| Crystal | Space group | Case | Method | Remark | Result |
|---|---|---|---|---|---|
| WPt$_2$ | Cmcm, No. 63 | - | DFT (r2SCAN) | - | density of states N(E) averaged over approximately E$_F$ ± 0.2 eV 0.407 states/eV per atom; polarization-averaged intraband plasma energy 3.992 eV; mean ρ$_0$ × λ over crystal directions 16.36 10⁻¹⁶ Ω m² |
| MoVW2 | F-43m | - | DFT-PBEsol | - | density of states N(E) averaged over approximately E$_F$ ± 0.2 eV 0.455 states/eV per atom; average Fermi velocity 7.061 10⁵ m/s; polarization-averaged intraband plasma energy 7.307 eV; mean ρ$_0$ × λ over crystal directions 7.988 10⁻¹⁶ Ω m² |
| ZrTaNbRu$_3$ | P4mm, No. 99 | - | DFT (r2SCAN) | - | density of states N(E) averaged over approximately E$_F$ ± 0.2 eV 0.867 states/eV per atom; polarization-averaged intraband plasma energy 4.597 eV; unscreened plasma energy in the basal plane 4.464 eV; intraband plasma frequency ω$_p$ (E ∥ c) 4.850 eV; mean ρ$_0$ × λ over crystal directions 9.584 10⁻¹⁶ Ω m²; ρλ perpendicular to the c-axis 10.93 10⁻¹⁶ Ω m² |
| Hf$_2$V$_2$C$_3$N | Pmmm, No. 47 | keeping the Hf$_2$Ta$_2$C$_3$N lattice | DFT (r2SCAN) | - | density of states N(E) averaged over approximately E$_F$ ± 0.2 eV 0.402 states/eV per atom |
| Fe7Al2 | P-3m1 | - | DFT-PBEsol | - | density of states N(E) averaged over approximately E$_F$ ± 0.2 eV 0.886 states/eV per atom; spin polarisation in the vicinity of the Fermi level -16.94 %; VRH shear modulus G 78.62 GPa; Young's modulus E in the Hill approximation 204.2 GPa; elastic stiffness coefficient c$_{11}$ 327.7 GPa; elastic stiffness coefficient c$_{12}$ 102.8 GPa |
| Mg$_2$LuAg | F$\bar{4}$3m, No. 216 | - | optPBE-vdW | - | density of states N(E) averaged over approximately E$_F$ ± 0.2 eV 0.633 states/eV per atom; average Fermi velocity 5.044 10⁵ m/s; VRH shear modulus G 20.89 GPa; Young's modulus E in the Hill approximation 55.37 GPa; elastic stiffness coefficient c$_{11}$ 63.85 GPa; elastic stiffness coefficient c$_{12}$ 47.48 GPa |
| Zr$_3$NbGa$_2$N$_2$ | P3m1, No. 156 | - | DFT-PBEsol | - | density of states N(E) averaged over approximately E$_F$ ± 0.2 eV 0.456 states/eV per atom; VRH shear modulus G 92.91 GPa; Young's modulus E in the Hill approximation 234.5 GPa; elastic stiffness coefficient c$_{11}$ 274.8 GPa; elastic stiffness coefficient c$_{12}$ 93.95 GPa; elastic stiffness coefficient c$_{13}$ 121.4 GPa |
| Au$_2$Sn | I4/mmm, No. 139 | - | hybrid DFT (HSE06) | - | density of states N(E) averaged over approximately E$_F$ ± 0.2 eV 0.241 states/eV per atom; average Fermi velocity 13.17 10⁵ m/s |
| Y$_2$PtTe | R3m, No. 160 | - | DFT (r2SCAN) | - | density of states N(E) averaged over approximately E$_F$ ± 0.2 eV 0.294 states/eV per atom; average Fermi velocity 3.551 10⁵ m/s; polarization-averaged intraband plasma energy 2.145 eV; unscreened plasma energy in the basal plane 2.201 eV; intraband plasma frequency ω$_p$ (E ∥ c) 2.028 eV; mean ρ$_0$ × λ over crystal directions 49.61 10⁻¹⁶ Ω m² |
| Hf$_3$ZrCN$_3$ | Pm$\bar{3}$m, No. 221 | +1.6% (110) biaxial strain | DFT (LDA) | - | density of states N(E) averaged over approximately E$_F$ ± 0.2 eV 0.282 states/eV per atom |
| Nb$_2$Ag | I4/mcm, No. 140 | - | DFT (LDA) | doubtful: the average over energy may be far from the value at the Fermi level itself, and can even change the other way | density of states N(E) averaged over approximately E$_F$ ± 0.2 eV 1.184 states/eV per atom |
| ScNiZn4 | P-6m2 | on the lattice of YNiZn4 | OFR2 | - | density of states N(E) averaged over approximately E$_F$ ± 0.2 eV 0.566 states/eV per atom |